DFT results

Task: estimate the AM05 result for the (110) surface of HgZnSSe in P2221 (8.1 Å film).
Answer: specific surface energy 0.3 J/m²

Task: estimate the DFT (PBEsol) result for the orthorhombic AgSbSe (010) surface in Pnma (t_film = 4.3 Å).
Answer: electron affinity (EA) 4.5 eV

Task: estimate the hybrid DFT (HSE06) result for the tetragonal Ti₂Bi (100) surface in I4/mmm (t_film = 10.2 Å).
Answer: workfunction 4.0 eV

Task: estimate the DFT (PBEsol) result for the point defect Cu_Pd (site 1 of 4) in triclinic Pt₃Pd₇ in P1̄ (1-in-21 replacement).
Answer: substitution energy E_sub -0.2 eV

Task: estimate the PBEsol+U result for tetragonal Li₂CuAsS₄ in I4̄2m.
Answer: calculated widest DOS gap near the Fermi level E_F 1.390 eV and calculated HOMO-LUMO gap 1.390 eV

Q: What does hybrid DFT (HSE06) give for Sr3PdCu in P21/m?
A: The DOS within ~0.2 eV of E_F is 0.441 states/eV per atom.

Task: estimate the DFT (PBEsol) result for the point defect Vac_F⁰ (site 2 of 5) in triclinic BaAgF₅ in P1̄ (supercell of 28 atoms).
Answer: total spin magnetic moment of the cell 1 Bohr magnetons and largest local magnetic moment (spin contribution) 0.459 Bohr magnetons

Task: estimate the HSEsol result for the triclinic Pd₅Au₄Ag₂ (100) surface in P1̄ (t_film = 14.3 Å).
Answer: calculated energy band gap 0.0 eV

Q: What does DFT (PBEsol) give for O substituting for Se in chalcopyrite CuGaSe2 in I-42d (1 in 20)?
A: The calculated HOMO-LUMO gap is 0.102 eV.

Task: estimate the PET-OMAD-S (machine-learned potential) result for Cu2Ga4P2Se3S in C2.
Answer: heat of formation -0.5 eV/atom

Task: estimate the hybrid DFT (HSE06) result for the (110) surface of MgAuIn in F-43m (4.5 Å film).
Answer: workfunction 3.9 eV

Q: What does DFT (r2SCAN) give for the point defect Zn_Al (8-fold site) in tetragonal Y₂Pt₄AgAl₃ in P4̄m2 (with 6.67% zinc)?
A: The DOS within ~0.4 eV of E_F is 0.427 states/eV per atom.

Task: estimate the PET-MAD-S 1.6+D3(BJ) (machine-learned potential) result for orthorhombic Cs₃H₂F in Immm.
Answer: heat of formation -1.2 eV/atom

Task: estimate the DFT (r2SCAN) result for the point defect Ge_Sb in orthorhombic Zr₅Ga₂Sb in Fmmm (1-in-4 replacement).
Answer: DOS within ~0.4 eV of E_F 1.063 states/eV per atom

Q: What does DFT (LDA) give for the point defect Vac_K⁰ (site 2 of 2) in monoclinic K₂Mn₃S₄ in P2/c (supercell of 36 atoms) (remark: not the ground state)?
A: The total spin magnetic moment of the cell is 59 Bohr magnetons and the largest local magnetic moment (spin contribution) is 4.492 Bohr magnetons.

Task: estimate the PBEsol+DMFT result for perovskite sodium iron trifluoride.
Answer: largest lasting magnetic moment of any d shell in the paramagnetic regime 3.918 Bohr magnetons and largest instantaneous d-shell moment m_inst 3.929 Bohr magnetons

Task: estimate the DFT (PBEsol) result for the (11-20) surface of IrPd5 in P-6m2 (8.2 Å film).
Answer: workfunction 5.0 eV

Q: What does DFT (PBEsol) give for the rhombohedral TlTaF₆ (112̄0) surface in R3̄m (t_film = 7.8 Å)?
A: The electron affinity (EA) is 3.5 eV.

Task: estimate the DFT (LDA) result for an ultrathin sheet of monoclinic Zr₂Pt₃Se₁₀ in C2/m (2-layer-thick film).
Answer: calculated energy band gap 0.5 eV

Q: What does MACE-MPA-0 (machine-learned potential) give for the (101) surface of scheelite-type ScVO4 in I41/a (4.4 Å film)?
A: The specific surface energy is 0.3 J/m².

Task: estimate the DFT (r2SCAN) result for the point defect In_Zn in tetragonal zinc diarsenide in P4₃2₁2 (1-in-16 replacement).
Answer: a-axis length 5.407 Å, c-axis length 19.40 Å, mean dopant-site bond length (CN = 4) 2.636 Å and volume change per atom 1.354 %

Task: estimate the PET-OMat-S (machine-learned potential) result for ZrTa4Nb3N8 in P3m1.
Answer: C44 162.0 GPa and Poisson's ratio from the Hill-averaged bulk and shear moduli 0.282

Experiment gives NbN0.75 (alloy, tetragonal, I4/mmm) a density of 8.32 g/cm³ (300 K, 42.9 at.% N).
Q: What does DFT (PBEsol) give for orthorhombic Nb₄N₃ in Fmmm?
A: The c-axis length is 8.589 Å, the theoretical density is 8.412 g/cm³, the nearest-neighbor distance averaged over all atoms is 2.156 Å and the mean nearest-neighbour (NN) distance of niobium for a coordination number of 4 is 2.171 Å.

Q: What does DFT (LDA) give for the point defect Ge_As (site 2 of 3) in rhombohedral In₆PAs₅ in R3 (1-in-20 replacement) (remark: doubtful: it includes the strain energy of another functional's geometry)?
A: The substitution energy E_sub is 1.2 eV.

Task: estimate the DFT (PBEsol) result for a neutral Ag vacancy (site 2 of 2) in LiAg2SbS4 in I-4 (32-atom cell).
Answer: calculated widest DOS gap near the Fermi level E_F 0.798 eV and calculated HOMO-LUMO gap 0.000 eV

Task: estimate the r2SCAN+D3(BJ) result for the (100) surface of Ba2Au2Sn in Immm (7.1 Å film).
Answer: specific surface energy 0.8 J/m²

Q: What does hybrid DFT (HSE06) give for the point defect In_Ga in orthorhombic GaAl₃PAs₃ in Pmm2 (1-in-4 replacement)?
A: The calculated widest DOS gap near the Fermi level E_F is 2.021 eV and the calculated HOMO-LUMO gap is 2.021 eV.

Q: What does HSE06@PBE give for orthorhombic thallium(I) fluoride in Pbcm?
A: The calculated energy band gap is 3.5 eV.

Q: What does MACE-MPA-0 (machine-learned potential) give for tetragonal MgLa₂Zn₄Si₃ in P4̄m2?
A: The C44 is 49.48 GPa and the Poisson's ratio from the Hill-averaged bulk and shear moduli is 0.258.

Task: estimate the PBEsol+DMFT result for triclinic NbWS₃Se in P1.
Answer: largest lasting magnetic moment of any d shell in the paramagnetic regime 0.134 Bohr magnetons, largest instantaneous d-shell moment m_inst 1.685 Bohr magnetons and mass enhancement m*/m 1.055

Task: estimate the DFT (PBEsol) result for a film, in (010) orientation, of Ca₂Ga₃Al (thickness: approx. 9 Å, indexing: ordered cell).
Answer: workfunction 3.8 eV

Q: What does hybrid DFT (HSE06) give for the (100) surface of Ti2TaAl9 in C2/m (6.8 Å film)?
A: The DOS within ~0.2 eV of E_F is 0.545 states/eV per atom.